Calculated properties

wolframite-type MnWO₄
functional: B3LYP
theoretical direct band gap: 3.80 eV